We ran HSE06 on Fe$_4$Co$_5$ in I4/mmm (lattice fixed to that of Fe$_4$Pd$_5$) (remark: doubtful: it relaxed to a cell whose proportions differ from the given one's by over 8%) and found that its electronic density of states near the Fermi level (within about 0.2 eV) is 0.325 states/eV per atom, its spin polarization ratio near the Fermi energy is -27.76 % and its largest single-site spin moment (m$_{max}$) is 3.419 μ_B.
When ZnSiS$_3$ in R-3 is calculated with HSE06+D3, the calculated direct gap E$_g$,dir is 2.899 eV.
We ran PBE0 on LiSH in Ama2 and found that its calculated energy band gap is 5.39 eV.
We ran r2SCAN on TlIn$_4$I$_5$ in Immm (remark: doubtful) and found that its electron effective mass is 0.29 mₑ.
When Sn2P2TeSe in Imm2 is calculated with PET-OMat-S (machine-learned potential), the formation energy is 0.08 eV atom⁻¹.
We ran PBEsol on KPbSeI in R3m and found that its electron effective mass is 0.47 mₑ.
We ran PBEsol on TaRhZn2 in P4mm and found that its lowest q = 0 optical phonon frequency ν$_{opt}$ (minus sign if imaginary) is 127.9 cm-1, its phonon resistivity ρ$_{ph}$ perpendicular to c at T = 300 K is 57.18 uOhm cm, its phonon contribution to the c-axis resistivity at 300 K is 29.55 uOhm cm, its λ$_e$-ph is 0.473 and its 300 K electron mean free path is 12.01 nm.
We ran HSE06 on CsKNaSb in P-3m1 (remark: doubtful: two programs disagree under PBEsol) and found that its c is 11.99 Å.
We ran HSE06 on In$_4$AlN$_2$As$_3$ in R3m and found that its atomic volume is 21.6 Å³/atom.
We ran PBEsol on AuBiOSe in Cmme and found that its Debye temperature from elastic wave velocities is 206.3 K.
We ran HSE06 on MgGa2PbN4 in I-42m (in the MgGa2SnN4 lattice) and found that its calculated direct gap E$_g$,dir is 1.819 eV.
We ran r2SCAN on beta1-Cu$_3$Al in Fm-3m (uniaxial [001] strain of +2%, laterally clamped) and found that its average nearest-neighbor distance ⟨d$_{NN}$⟩ is 2.521 Å, its minimum first-shell coordination distance d$_{min}$ of Cu is 2.521 Å and its maximum first-shell Cu–neighbour separation r$_{max}$ is 2.521 Å.